| crystal | symmetry | case | method | remark | result |
|---|---|---|---|---|---|
| Y3Gd2P4 | C2/m, No. 12 | - | r2SCAN | - | formation energy -1.62 eV per atom |
| NaBO2 | P21/c, No. 14 | - | r²SCAN+rVV10 | - | magnetic moment 0.00 μB per atom |
| tetragonal V2MnO4 | I41/amd, No. 141 | - | r²SCAN+U+rVV10 | - | calculated least direct gap 1.36 eV |
| NbIr2B2 | Cc | no spin | PBE | - | volume 11.7 Å³ per atom |
| VOBrF | P4mm | - | r²SCAN+U | - | formation energy -2.15 eV per atom |
| RhCaF7 | Imma, No. 74 | - | r2SCAN | the magnetic order is undecided | magnetic moment 0.22 μB per atom |
| PdMg2La4Si3 | Immm, No. 71 | - | r2SCAN | - | formation energy -0.69 eV per atom |
| Mn2K2OS2 | I4/mmm, No. 139 | - | r²SCAN+rVV10 | - | formation energy -1.45 eV per atom |